DFT results

Calculations on Ru at the Al position in AlN with r2SCAN with HSE06 band edges yield an ε(+2/+3) − Ev of 0.32 eV, an Ec − ε(+2/+3) of 5.28 eV, an ε(+1/+2) − Ev of 1.10 eV, an Ec − ε(+1/+2) of 4.50 eV, an ε(0/+1) − Ev of 2.96 eV and an Ec − ε(0/+1) of 2.64 eV.